Q: What does PBEsol ΔSCF on r2SCAN+rVV10 geometries give for a Cl atom (in Cl3Hf; bonded to Hf) of the adsorbed product of the step HfCl4 → HfCl3* + Cl* on pristine (0001) facet of α-phase Al2O3 (surface coverage 0.73 nm⁻²) (remark: not checked against measurements; the product may have lower forms)?
A: The Cl 2p3/2 core-level shift with respect to Hf-bound Cl in gaseous HfCl4 is -2.64 eV.

Q: What does RPBE ΔSCF on r2SCAN+rVV10 geometries give for a Cl atom (bonded to 3 Ru of the surface; one of 2 alike) of reacted Cl2 (split into 2 × Cl (on Ru)) on 0.25 ML O(hcp)/Ru(0001)-(2×2) (surface coverage 0.99 nm⁻²) (remark: not checked against measurements; other products may be lower)?
A: The ΔBE(Cl 2p3/2) relative to Cl-bonded Cl in Cl2 gas, after adding the adsorbate-free surface work function Φ is -4.22 eV.

Task: estimate the r2SCAN ΔSCF on r2SCAN+rVV10 geometries result for a Cl atom (in Cl3Hf; bonded to Hf, and to Hf of the surface; Cl-Hf 2.58 Å, Cl-surface Hf 2.73 Å) of the adsorbed product of the step O-H* + HfCl4 → O-HfCl3* + HCl on hydroxylated monoclinic HfO2(-111), with 2.3 terminal OH and 2.3 bridging OH per nm² (coverage 0.76 per nm²) (remark: not checked against measurements; the product may have lower forms).
Answer: Cl 2p3/2 core-level shift with respect to Hf-bound Cl in gaseous HfCl4 -2.55 eV, Cl 2p3/2 BE shift, initial-state part (reference: Cl bonded to Hf in gas-phase HfCl4) -1.34 eV and electronic relaxation part of the chlorine 2p3/2 XPS shift, referenced to Cl attached to Hf in HfCl4 vapour -1.21 eV

Task: estimate the r2SCAN ΔSCF on r2SCAN+rVV10 geometries result for a Cl atom (bonded to Ta; Cl-Ta 2.26 Å) of intact adsorbed TaCl5 on a-SiO2 with OH coverage of 4.1 nm⁻² (surface coverage 0.69 nm⁻²) (remark: not checked against measurements; one small patch, and a learned potential made the glass; the surface is metastable, as it has a lower form).
Answer: Cl 2p3/2 core-level shift relative to Cl bonded to Ta in gas-phase TaCl5 (heavy-atom neighbor at 2.27 Å) -1.20 eV, initial-state part of the Cl 2p3/2 shift (relative to Cl bonded to Ta in gaseous TaCl5, 2.27 Å from its heavy neighbour) -0.55 eV and final-state (screening) part of the Cl 2p3/2 shift (relative to Cl bonded to Ta in gaseous TaCl5, 2.27 Å from its heavy neighbour) -0.65 eV

Task: estimate the r2SCAN ΔSCF on r2SCAN+rVV10 geometries result for a Cl atom (in Cl3Hf; bonded to Hf) of reacted HfCl4 (split into Cl3Hf (on Mo and O) and Cl (on Mo)) on Mo(110), with half a layer of O in threefold hollows (2×1) (coverage 0.89 per nm²) (remark: not checked against measurements; other products may be lower).
Answer: Cl 2p3/2 binding energy plus the adsorbate-free surface's work function minus the 2p3/2 binding energy of Cl bonded to Hf in gaseous HfCl4 -1.89 eV, Cl 2p3/2 CLS in the initial-state approximation, relative to Cl bonded to Hf in gas-phase HfCl4, after addition of the adsorbate-free slab's work function -0.13 eV and core-hole screening part of the Cl 2p3/2 CLS relative to Cl bonded to Hf in an isolated HfCl4 molecule, with the pre-adsorption surface work function added to the binding energy -1.76 eV

Task: estimate the RPBE ΔSCF on r2SCAN+rVV10 geometries result for a Cl atom (bonded to Hf, and to Ir of the surface; one of 3 alike) of intact adsorbed HfCl4 on pristine iridium (111) substrate (surface coverage 0.98 nm⁻²) (remark: not checked against measurements).
Answer: Cl 2p3/2 binding energy plus the adsorbate-free surface's work function minus the 2p3/2 binding energy of Cl bonded to Hf in gaseous HfCl4 -2.27 eV

Q: What does PBEsol ΔSCF on r2SCAN+rVV10 geometries give for a Cl atom (bonded to Si; accepting an H bond from N) of intact adsorbed SiHCl3 on Si(100)-(2×1), with one NH2 and one H on each dimer, and every NH2 on the same side of the row (coverage 0.85 per nm²) (remark: not checked against measurements)?
A: The Cl 2p3/2 core-level shift with respect to Si-bound Cl in gaseous SiHCl3 is -3.73 eV.

Q: What does PBEsol ΔSCF on r2SCAN+rVV10 geometries give for a Cl atom (bonded to Mo, and to W of the surface; one of 2 alike) of intact adsorbed MoCl5 on bare W(110) (coverage 0.88 per nm²) (remark: not checked against measurements; may be in another magnetic state; at best metastable, as a reacted form is lower)?
A: The Cl 2p3/2 binding energy plus the adsorbate-free surface's work function minus the 2p3/2 binding energy of Cl bonded to H in gaseous HCl is -3.72 eV.

Q: What does HSE06 ΔSCF on r2SCAN+rVV10 geometries give for a Cl atom (in Cl4H5HfN3Ta; bonded to Ta; Cl-Ta 2.40 Å) of the adsorbed product of the step Hf-N-H* + TaCl5 → Hf-N-TaCl4* + HCl (earlier: HfCl4 binds at N-H and loses Cl as HCl, then NH3 replaces the grafted group's Cl with NH2, releasing HCl (three times)) on β-Si3N4(0001) surface with 6.0 NH2 and 6.0 NH groups per nm² (surface coverage 0.67 nm⁻²) (remark: not checked against measurements; the product may have lower forms)?
A: The chemical shift ΔE_b of the Cl 2p3/2 photoelectron line against its mean position for the different Ta-bonded Cl atoms in TaCl5 vapour is -4.74 eV.

Task: estimate the PBEsol ΔSCF on r2SCAN+rVV10 geometries result for a Cl atom (bonded to Mo, and to 2 Ru of the surface; one of 2 alike) of intact adsorbed MoOCl4 on bare RuAl(110) (coverage 1.00 per nm²) (remark: not checked against measurements; at best metastable, as a reacted form is lower).
Answer: Cl 2p3/2 binding energy plus the adsorbate-free surface's work function minus the 2p3/2 binding energy of Cl bonded to Mo in gaseous MoOCl4 -2.02 eV